First-principles data

Cs₂SCl₄Br₂ in I4/mmm
functional: DD-RSH-CAM
calculated E_gap: 3.78 eV

HfPtO4 in Cmmm, started as P2/m
functional: sX-LDA
calculated E_gap: 2.09 eV

Rh₅Cu₃ in Cmmm
functional: HSE12s
calculated E_gap: 0.00 eV

Fe₄B₃ in C2/c
functional: r²SCAN+rVV10
calculated E_gap: 0.00 eV

elpasolite cesium sodium scandium chloride, biaxially strained by -1% in the (001) plane
functional: DD-r²SCANH
calculated E_gap: 7.66 eV

Ag₂CdSnTeS₂Se in Cm, -1.2% [010] uniaxial strain
functional: SOGGA
calculated E_gap: 0.00 eV

ordered Ba₀.₅Sr₀.₅Co₂P₄ in P4/mmm
functional: r2SCAN
calculated E_gap: 0.00 eV

RbCr₅S₈ in C2/m
functional: mTASK
calculated E_gap: 0.59 eV